First-principles data

Be1 Hg3 Se4 (I-42m), electron carriers by HSE06 + SOC -> thermopower at 600 K for a doping level of 1e+18 cm⁻³ -262 μV/K, thermopower at 600 K for a doping level of 1e+19 cm⁻³ -105 μV/K
triclinic calcium arsenate fluoride apatite, electron carriers by r2SCAN + SOC -> thermopower at room temperature for a doping level of 1e+18 cm⁻³ -404 μV/K, thermopower at room temperature for a doping level of 1e+19 cm⁻³ -213 μV/K, thermopower at room temperature for a doping level of 1e+20 cm⁻³ -68 μV/K
B1 Be2 H1 O4 (Pbca), holes in the valence band by HSE06 + SOC -> thermopower at 900 K for a doping level of 1e+18 cm⁻³ 773 μV/K, thermopower at 900 K for a doping level of 1e+19 cm⁻³ 575 μV/K, thermopower at 900 K for a doping level of 1e+20 cm⁻³ 377 μV/K, thermopower at 900 K for a doping level of 1e+21 cm⁻³ 187 μV/K
double perovskite calcium orthotellurate, holes in the valence band by HSE06 + SOC -> peak τ-scaled power factor σS²/τ at room temperature 19 ×10¹⁰ W/(m K² s), peak τ-scaled power factor σS²/τ at 600 K 22 ×10¹⁰ W/(m K² s), peak τ-scaled power factor σS²/τ at 900 K 21 ×10¹⁰ W/(m K² s)
CuBe2GaTe4 (I-42m) by r2SCAN+rVV10 and r2SCAN -> max. longitudinal piezo coefficient e 0.17 C/m2, maximum d_33 over all directions 1.9 pC/N, highest shear-mode piezoelectric charge coefficient 3.9 pC/N, absolute hydrostatic piezoelectric constant d_h 0.0 pC/N, maximum longitudinal piezoelectric voltage coefficient g_33* 20.9 mV m/N, (k_t²)_max 0.3 %
LiSbO3 (lithium antimonate) (Pnna), electron carriers by r2SCAN + SOC -> peak τ-scaled power factor σS²/τ at room temperature 2.7 ×10¹⁰ W/(m K² s), peak τ-scaled power factor σS²/τ at 600 K 7.5 ×10¹⁰ W/(m K² s), peak τ-scaled power factor σS²/τ at 900 K 13 ×10¹⁰ W/(m K² s)
AlVO4 (aluminum vanadate) (P-1) by r²SCAN -> √⟨u²⟩ per Cartesian component for Al at 298 K 0.067 Å, √⟨u²⟩ per Cartesian component for V at 298 K 0.062 Å, √⟨u²⟩ per Cartesian component for O at 298 K 0.087 Å
Be1 Cl4 Li2 (Pnma) by r²SCAN -> static dielectric constant κ 7.6
Ge6 N8 Sr1 (Imm2) by r²SCAN -> atomic volume 13.6 Å³/atom
Mg2 O5 S1 (C2/m) by r²SCAN (remark: without LO-TO splitting) -> highest optical phonon frequency at Γ 1230 cm⁻¹
Ca5V3O12F (calcium fluorovanadate) (P-1) by r²SCAN -> static dielectric constant κ 11.2
orthorhombic holmium aluminate, at a temperature of 600 K by r²SCAN -> phonon frequency at 50% of cumulative κ_lat (grain size 100 nm) 84 cm⁻¹, phonon frequency at 90% of cumulative κ_lat (grain size 100 nm) 479 cm⁻¹
AgP2 (P21/c) by r²SCAN -> highest phonon frequency ω_max 474 cm⁻¹, arithmetic mean of the phonon frequencies 229 cm⁻¹, Debye temperature from the mean lattice vibrational frequency 440 K, largest gap in the phonon spectrum 93 cm⁻¹, zero-point energy 42.7 meV atom⁻¹, specific isochoric heat capacity c_v at T = 298 K 0.387 J g⁻¹ K⁻¹
Hf1 Ni1 O6 Pt1 (P4_2nm) by r2SCAN+U -> arithmetic mean of the phonon frequencies 359 cm⁻¹, Debye temperature from the mean lattice vibrational frequency 690 K, largest gap in the phonon spectrum 69 cm⁻¹, zero-point energy 66.9 meV atom⁻¹, specific isochoric heat capacity c_v at T = 298 K 0.323 J g⁻¹ K⁻¹
Ba1 O3 Pt1 Sr1 (C2/m) by r²SCAN -> static dielectric constant κ 14.8
brannerite-type copper metavanadate (C2/m), 1s core orbital of oxygen by HSE06 -> E_B measured from E_VBM 526.56 eV
diyttrium carbide electride by r2SCAN+rVV10 -> average linear TEC at T = 100 K 3.8 ppm/K, average linear TEC at T = 200 K 6.1 ppm/K, average linear TEC at room temperature 7.0 ppm/K, average linear TEC at T = 400 K 7.4 ppm/K, average linear TEC at T = 500 K 7.6 ppm/K, average linear TEC at T = 700 K 7.8 ppm/K
B1 Fe6 Si2 (P-62m) by r²SCAN -> vibrational Helmholtz energy A_vib at 50 K 51 meV atom⁻¹, vibrational Helmholtz energy A_vib at 100 K 50 meV atom⁻¹, vibrational Helmholtz energy A_vib at 200 K 40 meV atom⁻¹, vibrational Helmholtz energy A_vib at 298 K 21 meV atom⁻¹, vibrational Helmholtz energy A_vib at 600 K -77 meV atom⁻¹, vibrational Helmholtz energy A_vib at 1000 K -263 meV atom⁻¹
Ag1 Al1 Se4 Si1 (I-4) by r2SCAN and r2SCAN+rVV10 -> optical dielectric constant 5.97, ε_ion 2.26, refr. index 2.44, optical anisotropy Δn 0.010, reflectivity below the band gap 0.176, optical polarizability 26.0 Å³ per formula unit
Ba1 Cu3 O4 (Cmmm) by r²SCAN -> pressure shift rate of the highest-frequency vibrational mode 4.5 cm-1/GPa, Grüneisen constant of the highest-frequency vibration 0.49, γ_min for phonon modes with ω ≥ 50 cm-1 -0.3, incompressibility 64 GPa
B2 TiOs, holes in the valence band by r2SCAN + SOC (remark: The undoped crystal's own electrons and holes change the coefficient by 10 μV/K or more up to 10²¹ per cm³ at 300 K, up to 10²¹ at 600 K and up to 10²¹ at 900 K, and the second set's often at heavier doping and lower temperature too. Those values hang on the overlap, and on giving electrons and holes the same relaxation time. HSE06 gives these bands no gap) -> thermopower at 900 K for a doping level of 1e+18 cm⁻³ 9 μV/K, thermopower at 900 K for a doping level of 1e+19 cm⁻³ 9 μV/K, thermopower at 900 K for a doping level of 1e+20 cm⁻³ 9 μV/K, thermopower at 900 K for a doping level of 1e+21 cm⁻³ 12 μV/K
Cs1 O5 Se1 V1 (P2_1) by r²SCAN -> frequency of the strongest Raman-active phonon 824 cm⁻¹, % of total integrated Raman intensity in the dominant peak 11, scattering efficiency of the most intense Raman band 130 ×10⁻⁹ per cm per sr, combined scattering efficiency of all Raman-active modes 1200 ×10⁻⁹ per cm per sr, average electronic permittivity ε_el 3.11
Cl1 La1 Nb2 O7 Rb2 (P4/mmm) by r²SCAN -> Froehlich coupling parameter of the electron polaron 3.99, electron polaron binding energy 201 meV, averaged LO-phonon energy E_LO 52 meV
Ca3 Ga1 N3 (P6_3/m), at a temperature of 600 K by r²SCAN -> median MFP of heat-carrying phonons 23 nm, median phonon group velocity (heat-carrying modes) 3.9 km/s, median lifetime of the phonons responsible for heat conduction 6.0 ps